Simulation summary

an isolated pair of neutral P and Pd atoms, lowest electronic state found, relative to the separate atoms by scalar-relativistic Hartree-Fock (remark: not checked against measurements) → interatomic potential at 2 Å -0.034 eV
single gas-phase pair of neutral Cs and Hg atoms, lowest-energy electronic solution found, vs. two non-interacting atoms by scalar-relativistic r2SCAN (remark: not checked against measurements) → interatomic potential at 0.4 Å 9220.4 eV, interatomic potential at 0.45 Å 6468.6 eV, interatomic potential at 0.5 Å 4696.3 eV, interatomic potential at 0.6 Å 2630.0 eV, interatomic potential at 0.7 Å 1528.0 eV, interatomic potential at 0.8 Å 932.9 eV
single gas-phase pair of neutral Sb and Hg atoms, lowest-energy electronic solution found, vs. two non-interacting atoms by scalar-relativistic MP2 (remark: not checked against measurements) → interatomic potential at 2.6 Å 0.493 eV, interatomic potential at 2.8 Å 0.224 eV, interatomic potential at 3 Å 0.084 eV
an isolated pair of neutral Ge and W atoms, lowest electronic state found, relative to the separate atoms by scalar-relativistic PBE0 (remark: not checked against measurements) → interatomic potential at 0.8 Å 469.4 eV, interatomic potential at 0.9 Å 285.4 eV
single gas-phase pair of neutral Cd and Sb atoms, lowest-energy electronic solution found, vs. two non-interacting atoms by scalar-relativistic LDA (remark: not checked against measurements) → interatomic potential at 2.4 Å -0.284 eV, interatomic potential at 2.6 Å -0.438 eV, interatomic potential at 2.8 Å -0.575 eV
single gas-phase pair of neutral Ru and W atoms, lowest-energy electronic solution found, vs. two non-interacting atoms by scalar-relativistic ωB97M-V (remark: not checked against measurements) → interatomic potential at 0.35 Å 10808.7 eV, interatomic potential at 0.4 Å 7393.4 eV, interatomic potential at 0.45 Å 5141.0 eV, interatomic potential at 0.5 Å 3615.8 eV, interatomic potential at 0.6 Å 1925.6 eV, interatomic potential at 0.7 Å 1095.9 eV
single gas-phase pair of neutral S and Hg atoms, lowest-energy electronic solution found, vs. two non-interacting atoms by scalar-relativistic MP2 (remark: not checked against measurements) → interatomic potential at 1.1 Å 88.53 eV, interatomic potential at 1.2 Å 56.57 eV, interatomic potential at 1.3 Å 36.17 eV, interatomic potential at 1.4 Å 22.85 eV, interatomic potential at 1.5 Å 14.09 eV, interatomic potential at 1.6 Å 8.352 eV
single gas-phase pair of neutral Hg and Bi atoms, lowest-energy electronic solution found, vs. two non-interacting atoms by scalar-relativistic Hartree-Fock (remark: not checked against measurements; lacks spin-orbit coupling, which matters here) → interatomic potential at 2 Å 7.973 eV, interatomic potential at 2.2 Å 3.979 eV, interatomic potential at 2.4 Å 1.993 eV, interatomic potential at 2.6 Å 1.062 eV, interatomic potential at 2.8 Å 0.621 eV, interatomic potential at 3 Å 0.398 eV
an isolated pair of neutral Cl and Ag atoms, lowest electronic state found, relative to the separate atoms by scalar-relativistic PBE0 (remark: not checked against measurements) → interatomic potential at 0.25 Å 8482.9 eV, interatomic potential at 0.3 Å 5650.8 eV, interatomic potential at 0.35 Å 3898.4 eV, interatomic potential at 0.4 Å 2719.9 eV, interatomic potential at 0.45 Å 1954.9 eV, interatomic potential at 0.5 Å 1443.5 eV
single gas-phase pair of neutral Cd and Cs atoms, lowest-energy electronic solution found, vs. two non-interacting atoms by scalar-relativistic CCSD(T) (remark: not checked against measurements) → interatomic potential at 0.45 Å 4844.2 eV, interatomic potential at 0.5 Å 3586.6 eV, interatomic potential at 0.6 Å 2025.2 eV, interatomic potential at 0.7 Å 1190.9 eV, interatomic potential at 0.8 Å 751.3 eV, interatomic potential at 0.9 Å 478.8 eV
single gas-phase pair of neutral Fe and Tc atoms, lowest-energy electronic solution found, vs. two non-interacting atoms by scalar-relativistic r2SCAN (remark: not checked against measurements) → interatomic potential at 0.25 Å 11324.3 eV, interatomic potential at 0.3 Å 7317.9 eV, interatomic potential at 0.35 Å 4895.5 eV, interatomic potential at 0.4 Å 3410.5 eV, interatomic potential at 0.45 Å 2434.2 eV, interatomic potential at 0.5 Å 1780.3 eV
an isolated pair of neutral Tc and Rh atoms, lowest electronic state found, relative to the separate atoms by scalar-relativistic ωB97M-V (remark: not checked against measurements) → interatomic potential at 1.3 Å 38.42 eV, interatomic potential at 1.4 Å 21.40 eV, interatomic potential at 1.5 Å 11.20 eV, interatomic potential at 1.6 Å 5.271 eV, interatomic potential at 1.8 Å 0.309 eV, interatomic potential at 2 Å -1.613 eV
single gas-phase pair of neutral Ga and Ba atoms, lowest-energy electronic solution found, vs. two non-interacting atoms by scalar-relativistic Hartree-Fock (remark: not checked against measurements) → interatomic potential at 2.2 Å 3.075 eV, interatomic potential at 2.4 Å 1.319 eV, interatomic potential at 2.6 Å 0.351 eV
single gas-phase pair of neutral Sr and Os atoms, lowest-energy electronic solution found, vs. two non-interacting atoms by scalar-relativistic LDA (remark: not checked against measurements) → interatomic potential at 0.8 Å 601.7 eV, interatomic potential at 0.9 Å 364.4 eV, interatomic potential at 1 Å 222.1 eV
an isolated pair of neutral Ti and Xe atoms, lowest electronic state found, relative to the separate atoms by scalar-relativistic MP2 (remark: not checked against measurements) → interatomic potential at 1.5 Å 29.57 eV, interatomic potential at 1.6 Å 20.60 eV, interatomic potential at 1.8 Å 10.32 eV, interatomic potential at 2.2 Å 2.820 eV, interatomic potential at 2.4 Å 1.546 eV, interatomic potential at 2.6 Å 0.929 eV
single gas-phase pair of neutral Br and Ag atoms, lowest-energy electronic solution found, vs. two non-interacting atoms by scalar-relativistic r2SCAN (remark: not checked against measurements) → interatomic potential at 1.3 Å 44.47 eV, interatomic potential at 1.4 Å 27.72 eV, interatomic potential at 1.5 Å 16.81 eV, interatomic potential at 1.6 Å 9.620 eV, interatomic potential at 1.8 Å 1.767 eV, interatomic potential at 2 Å -1.522 eV